According to r2SCAN shifted to the HSE06 gap, Cu2O(SeO4) (C2/c, No. 15) has a refractive index at 589 nm for light polarized at 10° to a of 2.14, a principal refractive index at 589 nm (axis inclined 28° to c) of 2.21 and a refractive index nb at 589 nm of 2.22.

According to r2SCAN+U+rVV10 shifted to the HSE06 gap, TlVSbCl6 (P312, No. 149) has a refractive index at 589 nm (E ⊥ c) of 2.09 and a nc(589 nm) of 2.06.

At the r2SCAN+rVV10 shifted to the HSE06 gap level, C11H13N5O5 (P1) shows a refractive index at 589 nm for light polarized at 50° to a of 1.54, a principal refractive index at 589 nm (axis inclined 15° to c) of 1.90 and a refractive index at 589 nm in a direction 42° from the b axis of 1.96.

According to r2SCAN+rVV10 shifted to the HSE06 gap, TlSbH2F8 (C2/m, No. 12) has a refractive index nb at 589 nm of 1.50, a refractive index at 589 nm for light polarized at 4° to a of 1.51 and an index of refraction at 589 nm almost perpendicular to the ab-plane of 1.55.

At the r2SCAN+rVV10 shifted to the HSE06 gap level, K2MnHfSe4 (P2/m) shows an index of refraction at 589 nm almost perpendicular to the ab-plane of 2.49, a refractive index nb at 589 nm of 3.04 and a refractive index at 589 nm for light polarized at 6° to a of 3.26.

At the r2SCAN shifted to the HSE06 gap level, BaCu2H4 (Cc) shows a refractive index along c* at a wavelength of 589 nm of 2.65, a n (E ∥ a, λ = 589 nm) of 2.68 and a refractive index nb at 589 nm of 2.68.

At the r2SCAN+rVV10 shifted to the HSE06 gap level, CmAt2 (R3m, No. 160) shows a refractive index at 589 nm (E ⊥ c) of 3.17 and a nc(589 nm) of 2.58.

According to r2SCAN+rVV10 shifted to the HSE06 gap, SiC6N4H8F6 (Cmmm, No. 65) has a n (E ∥ a, λ = 589 nm) of 1.45, a refractive index nb at 589 nm of 1.80 and a nc(589 nm) of 1.72.